Computed values

* clean Cu(111) compared with amorphous SiO2 with an OH density of 4.1 nm⁻², initial uptake of (cyclopentadienyl)tris(dimethylamido)hafnium after the inhibitor butanethiol (100 Pa; a layer with a one-molecule gap in each cell wherever it stays), precursor at 10 Pa: transition-state theory on r2SCAN+rVV10 (no better than guessing on published processes) (remark: this method missed its lab check on sticking probabilities; first steps on ideal surfaces, not a film's selectivity; one patch of a glass that a learned potential made; the slab has a lower form; this approach missed its lab check on selectivity; uptake on Cu(111) is rough) log10 of the uptake rate ratio of Cu(111) to SiO2 at 150 °C -30.9, log10 of the uptake rate ratio of Cu(111) to SiO2 at 250 °C -26.2